First-principles data

Compound	Symmetry	System	Method	Remark	Electron work function [eV]
delta′-Ti2N(110)	-	d_slab = 4.4 Å	DFT-LDA	-	2.9
LiIr(11-20)	P-6m2	d_slab = 6.6 Å	DFT-LDA	-	3.6
Ni2GeSi(001)	P2_1/m	d_slab = 11.5 Å	GGA-PBE	-	4.4
YNi2B2C(100)	I4/mmm	d_slab = 5.3 Å	r²SCAN	-	4.1
3R-NbS2	-	two-dimensional structure, 2L	PBE+D3(BJ)	-	6.1
B4C2TeSe	-	two-dimensional structure	revPBE	doubtful	2.6
Ag3Sn(100)	Pmmn	d_slab = 7.2 Å	GGA-PBEsol	-	4.5
YSc2N3	P-3m1	(10-10) surface, 8.4 Å film	AM05	-	3.0
γ''-NbNi3	I4/mmm	(100) surface, 7.2 Å film	vdW-DF-C09	-	4.3
Hf3Ge2(100)	P4/mbm	d_slab = 3.5 Å	r²SCAN	-	3.9
FeVS2Te2	Cm	two-dimensional structure, 1L	vdW-DF-C09	doubtful	4.3
Janus PtSSe	P3m1	sheet, 4 layers	DFT-LDA	-	5.8
TiNbGe4(110)	F222	d_slab = 6.5 Å	GGA-PBEsol	-	4.4
RuPtGeSi(100)	P2_1	d_slab = 9.6 Å	LAK	-	4.5
Mo	-	thin (001)-oriented layer, about 8 Å thick, with tungsten in place of the outermost molybdenum	GGA-PBE	-	4.2
CaSi	-	(100) film, about 11 Å thick, with Sr for the outermost Ca	DFT-LDA	-	3.3